Calculated properties

Ba2SnSb2S6 (P-3) by r2SCAN => net spin moment 0.00 μB/atom
tetragonal LiCaFeF6 (P42/m, no. 84) by r2SCAN (remark: the magnetic order is undecided) => net spin moment 0.56 μB/atom
monoclinic Bi2AuS2Cl3 (C2/m, no. 12) by vdW-DF3-opt2 => net spin moment 0.00 μB/atom
rhombohedral CaAgBr3 (R-3m, no. 166) by optB86b-vdW => net spin moment 0.00 μB/atom
tetragonal K10Pd5Cl24 (P4mm, no. 99) by HSEsol => net spin moment 0.00 μB/atom
hexagonal MnFeSi (P-62m, no. 189) by r2SCAN => net spin moment 1.66 μB/atom
hexagonal WOs5B2 (P-6m2, no. 187) by r2SCAN => net spin moment 0.00 μB/atom
hexagonal Y6PtAs2 (P-62m, no. 189) by r2SCAN => net spin moment 0.50 μB/atom
orthorhombic Te2S3 (Pnma, no. 62) by r2SCAN+rVV10 => net spin moment 0.00 μB/atom
rhombohedral CaPb2As2 (R-3m, no. 166) by r2SCAN+rVV10 => net spin moment 0.00 μB/atom
Lu2In (P63/mmc) by r2SCAN => net spin moment 0.13 μB/atom
orthorhombic Li2VBr2Cl2 (Cmmm, no. 65) by r2SCAN => net spin moment 0.00 μB/atom